DFT results

We ran vdW-DF2 on Hf[N(CH3)2]4 on pristine Ru(0001) (intact molecule, surface coverage 0.99 nm^-2) and found that its minimum Hf-Ru distance between adsorbate Hf and surface Ru is 3.02 Å.